First-principles data

Zn4CdS2Te3 (space group R3m), (11-20) slab, 6.2 Å thin film by DFT (r2SCAN) → E_surf 0.3 J/m2